First-principles data

With r2SCAN, we obtain for cubic ClCsO₄ (space group F4̄3m) (-0.5% uniaxial strain parallel to [110]) an electron effective mass of 0.56 mₑ.
With PW91, we obtain for ordered Ga₀.₅Al₀.₅As (space group Cm) (+0.8% uniaxial strain parallel to [100]) an electron effective mass of 0.07 mₑ.
With PBEsol+D3, we obtain for Cd₂MgO₆Zn₃ (space group C222) (under biaxial strain of -1% in the (010) plane) an electron effective mass of 0.12 mₑ.
Calculations on O₆PbSrTi₂ (space group P4mm) (+3% uniaxial strain parallel to [110]) with WC (remark: doubtful) yield an electron effective mass of 0.61 mₑ.
Calculations on cinnabar (HgS) (space group P3221) (-1% biaxial strain in the (0001) plane) with PBE+D3(BJ) yield an electron effective mass of 0.70 mₑ. When unstrained HgS (zinc blende, F-43m) is measured, the electron mass is 0.05 m_e.
With r2SCAN, we obtain for AsSbSe₃ (space group R3m) an electron effective mass of 0.18 mₑ.
Calculations on tetragonal BaTiO3 (space group P4mm) (-1% uniaxial strain along [100]) with optB86b-vdW yield an electron effective mass of 0.63 mₑ. When unstrained BaTiO3 (P4mm) is measured, the electron mass is 6.5 m_e.
Calculations on BiLi₂NbO₆ (space group R3̄) with LDA (VWN) yield an electron effective mass of 0.77 mₑ.
With PBE, we obtain for HfS₈Sn₃ (space group R3̄m) an electron effective mass of 0.45 mₑ.
Calculations on SbSBr (space group Pnma) (+2% biaxial strain in the (010) plane, other dimensions held) with PBE+D3 yield an electron effective mass of 0.38 mₑ.
With PBE, we obtain for ordered Na₀.₅Li₀.₅I₃O₈ (space group P4̄) (pressure: 10 GPa) an electron effective mass of 0.56 mₑ.
Calculations on pyrochlore O₇Ti₂Yb₂ with PBEsol yield an electron effective mass of 0.99 mₑ.
With PBE, we obtain for KLaZrTiO6 (space group P2/m) (remark: doubtful) an electron effective mass of 0.73 mₑ.
With PBE+D3(BJ), we obtain for Se₅Te (space group C2) (under biaxial strain of +2.4% in the (001) plane) an electron effective mass of 0.11 mₑ.
Calculations on ordered Ge₀.₅Si₀.₅O₂ (space group P6₃) (pressure: 3 GPa) with PBEsol yield an electron effective mass of 1.02 mₑ.
With r2SCAN, we obtain for SnSiO4 (space group P-6m2) an electron effective mass of 0.58 mₑ.
With MS2, we obtain for F₆Rb₂Si (space group Fm3̄m) (in the unit cell of K₂SiF₆) an electron effective mass of 0.52 mₑ.
With PBE, we obtain for Al3PAs2 (space group Imm2) (remark: doubtful) an electron effective mass of 0.32 mₑ.
Calculations on Sn2S3Se (space group Pm) (+3% biaxial strain in the (100) plane, other dimensions held) with PBE+D3 (remark: doubtful) yield an electron effective mass of 0.38 mₑ.
Calculations on LaNaO₆Zr₂ (space group I4̄2m) with PBE (remark: doubtful) yield an electron effective mass of 1.40 mₑ.
Calculations on ordered Zr₀.₂₅Ti₀.₇₅O₂ (space group C222) (under biaxial strain of +0.8% in the (010) plane) with PW91 yield an electron effective mass of 0.64 mₑ.
Calculations on wurtzite OZn (space group P6₃mc) with PBEsol yield an electron effective mass of 0.13 mₑ. Measurements on OZn (P63mc) find an electron mass of 0.27 m_e (mean value).
With SCAN, we obtain for H₂Mg₂O₅Si (space group Imm2) (under biaxial strain of +2% in the (001) plane) an electron effective mass of 0.47 mₑ.
With PBE, we obtain for Al₃GaN₆Sc₂ (space group Cm) (under biaxial strain of +2% in the (100) plane) an electron effective mass of 0.32 mₑ.